We ran DFT-PBE on Ba3ZrPb2O9 (P-3m1) and found that its electron effective mass is 0.22 electron masses.